First-principles data

According to r2SCAN+rVV10, the (11-20) face of In1 S3 Sc1 (R3m) has a surface energy of 0.84 J/m^2.

At the r²SCAN level, the (0001) face of S2 Te1 (R-3m) shows a surface energy of 0.04 J/m^2.

According to r²SCAN, the (1 0 0) face of spinel HgCr2O4 has a surface energy of 1.16 J/m^2.

At the r²SCAN level, the (100) surface of Zr2Cu (I4/mmm) shows a surface energy of 2.01 J/m^2.

According to r2SCAN+rVV10, the (0001) face of Hg2 La1 (P6/mmm) has a surface energy of 1.11 J/m^2.

According to r²SCAN, the (1 1 6) face of Co1 Fe5 (P4/mmm) has a surface energy of 2.74 J/m^2.

According to r²SCAN, the (1 0 1) face of Ge1 O4 Sn1 (I-4) has a surface energy of 0.66 J/m^2.

According to r²SCAN, the (20-21) face of Al9 Ni2 Sr1 (P6/mmm) (NM calculation) has a surface energy of 1.00 J/m^2.

According to r2SCAN+rVV10, the (1 0 2) face of Bi2 Ga1 In1 (P-4m2) has a surface energy of 0.44 J/m^2.

According to r²SCAN, the (0 3 1) face of monazite-type TbPO4 has a surface energy of 0.84 J/m^2.

According to r²SCAN, the (3 3 1) face of Co4 Hf1 Mn1 (F-43m) has a surface energy of 2.59 J/m^2.

At the r²SCAN level, the (100) surface of Sc6Fe2Al (Immm) shows a surface energy of 1.40 J/m^2.

At the r²SCAN level, the (1 0 2) face of As4 Be1 Cd1 Sn2 (I-4) shows a surface energy of 0.68 J/m^2.

According to r²SCAN, the (110) surface of MgAg2Sn (Fm-3m) has a surface energy of 0.45 J/m^2.

At the r²SCAN level, the (1 0 0) face of O1 Sn2 Zr6 (P4/mnc) shows a surface energy of 1.60 J/m^2.

At the r²SCAN level, the (1 0 0) face of chalcopyrite AuInS2 (remark: perhaps lowered by a distortion) shows a surface energy of 0.14 J/m^2.

According to r²SCAN, the (10-2) surface of PrTa3O9 (P21/m) has a surface energy of 0.89 J/m^2.

At the r²SCAN level, the (210) surface of MnFe2Ge2 (Pmma) shows a surface energy of 1.53 J/m^2.

At the r²SCAN level, the (1 3 3) face of B4 La2 Rh4 Ru1 (Fmmm) shows a surface energy of 1.91 J/m^2.

According to r2SCAN+rVV10, the (01-15) face of O3 Te1 (R-3c) has a surface energy of 1.80 J/m^2.

According to PBEsol, the (1 0 0) face of sinoite (Si2ON2) has a surface energy of 2.56 J/m^2.

At the r²SCAN level, the (11-20) face of N6 Nb5 (P6_3/mcm) shows a surface energy of 2.25 J/m^2.

At the r²SCAN level, the (1 1 0) face of Ag2 In2 S3 Te1 (C2) shows a surface energy of 0.36 J/m^2.

At the r²SCAN level, the (1 0 0) face of K1 Nb4 O12 Sr3 (Im-3m) shows a surface energy of 1.22 J/m^2.

At the r2SCAN+rVV10 level, the (1 1 0) face of Be2 Ge1 P4 Si1 (I-4) shows a surface energy of 1.32 J/m^2.

At the r²SCAN level, the (100) surface of MnFe4 (Fmmm) shows a surface energy of 1.99 J/m^2.

At the r²SCAN level, the (20-23) surface of LiSrCd4 (P6/mmm) shows a surface energy of 0.65 J/m^2.

According to r2SCAN+rVV10, the (11-20) surface of SrSiF6 (R-3m) has a surface energy of 0.45 J/m^2.

According to r²SCAN, the (2-1-16) face of Al2 Li1 Nb1 O6 (R3) has a surface energy of 1.35 J/m^2.

At the r²SCAN level, the (01-15) face of Cd15 Mg2 Sr2 (R-3m) shows a surface energy of 0.69 J/m^2.

At the r²SCAN level, the (1 0 0) face of Ge1 Si2 Ti5 (Cmcm) shows a surface energy of 2.30 J/m^2.

At the r2SCAN+rVV10 level, the (0 1 0) face of Cd1 Cs1 Nd1 Te3 (Cmcm) shows a surface energy of 0.28 J/m^2.